First-principles data

When InSn₃ in Fm3̄m (+1.6% strain along [111], no Poisson relaxation) is calculated with DFT-PBEsol (remark: doubtful), the average electron speed at the Fermi level is 10.53 10⁵ m/s.